K3Na3Cu6As4 in Cm | DFT (PBEsol) | minimum first-shell coordination distance d$_{min}$ of Na: 3.098 Å | d$_{max}$ from Na to its first coordination shell: 3.898 Å
NaSb in P2$_1$/c, #14 | DFT (r2SCAN) | minimum first-shell coordination distance d$_{min}$ of Na: 3.236 Å | d$_{max}$ from Na to its first coordination shell: 3.572 Å
NaVO$_2$ in C2/m, #12 | DFT (PBEsol) | minimum first-shell coordination distance d$_{min}$ of Na: 2.320 Å | d$_{max}$ from Na to its first coordination shell: 2.321 Å
hexagonal antiperovskite NaBa$_3$N, +4.5% shear strain between [0001] and [1-100] | DFT (r2SCAN) (remark: doubtful: the cell may not be fully relaxed) | minimum first-shell coordination distance d$_{min}$ of Na: 4.271 Å | d$_{max}$ from Na to its first coordination shell: 4.612 Å
NaLiTaNbO$_6$ in C2, #5 | DFT (PBE) | minimum first-shell coordination distance d$_{min}$ of Na: 2.324 Å | d$_{max}$ from Na to its first coordination shell: 2.471 Å